Computed values

When a neutral Rh vacancy in Pd₃Rh (#221) (in the rhodium-rich limit, using a cell of 32 atoms) is calculated with r2SCAN, the ΔE_f is 1.0 eV.

When a neutral O vacancy (next to 1 Ga, 1 Sb and 1 Ta) in TaGa₂SbO₈ (#65) (24-atom simulation cell, with respect to the elemental phases) is calculated with LDA (remark: doubtful: it includes the strain energy of another functional's geometry), the ΔE_f is 4.0 eV.

When a neutral Al vacancy (site 2 of 2) in Y9Al3N2 (P-3m1) (28-atom cell, from the pure elements) is calculated with r2SCAN, the ΔE_f is 2.9 eV.

We ran optPBE-vdW on a neutral Ge-on-Al antisite in Al₃PtY₃Ge₂ (#189) (27-atom simulation cell, with respect to the elemental phases) (remark: doubtful: it includes the strain energy of another functional's geometry) and found that its ΔE_f is 0.7 eV.

When a neutral S-on-Sb antisite in La₃Sb₂S (#164) (24-atom simulation cell, with respect to the elemental phases) is calculated with r2SCAN, the ΔE_f is -1.5 eV.

We ran PBEsol on a neutral Sc vacancy (8-fold site) in Sc4BiSe2 (P21/m) (28-atom cell, from the pure elements) and found that its ΔE_f is 1.5 eV.

We ran WC on a neutral Au-on-La antisite in Zn₆Au₃La₂ (#157) (33-atom simulation cell, with respect to the elemental phases) (remark: doubtful: it includes the strain energy of another functional's geometry) and found that its ΔE_f is 3.1 eV.

We ran r2SCAN on a neutral S vacancy (site 3 of 3) in a sheet of ordered SnTe₀.₂₅S₁.₇₅ (36-atom simulation cell, with respect to the elemental phases) and found that its ΔE_f is 2.6 eV.

We ran PBEsol on a neutral W vacancy in W₄SrO₁₂ (#229) (34-atom simulation cell, with respect to the elemental phases) and found that its ΔE_f is 12.8 eV.

When a neutral interstitial N atom in Al₃NiCo₂ (#123) (24-atom simulation cell, with respect to the elemental phases) is calculated with mBEEF (remark: doubtful: it includes the strain energy of another functional's geometry), the ΔE_f is 1.8 eV.

We ran MACE-MPA-0 (machine-learned potential) on a neutral Nb vacancy in AlAuNb (#187) (36-atom simulation cell, with respect to the elemental phases) and found that its ΔE_f is 1.1 eV.

When a neutral interstitial Cu atom in Mo₂BaF₈ (#71) (33-atom simulation cell, with respect to the elemental phases) is calculated with mBEEF (remark: not the ground state; doubtful: it includes the strain energy of another functional's geometry), the ΔE_f is 3.3 eV.

When a neutral Sc-on-Al antisite in AlInSc₂N₄ (#123) (32-atom simulation cell, with respect to the elemental phases) is calculated with r2SCAN, the ΔE_f is -2.2 eV.

When a neutral Zr vacancy in MoZrS₂Te₂ (#156) (24-atom simulation cell, with respect to the elemental phases) is calculated with r²SCAN+rVV10, the ΔE_f is 4.1 eV.

We ran HSE06 on a neutral La interstitial in La6Ga2NO (Fm-3m) (30-atom cell, from the pure elements) (remark: doubtful: it includes the strain energy of another functional's geometry) and found that its ΔE_f is 3.7 eV.

When a neutral Zn-on-Mg antisite in InZn₂LaMg (#119) (25-atom simulation cell, with respect to the elemental phases) is calculated with r2SCAN, the ΔE_f is 0.0 eV.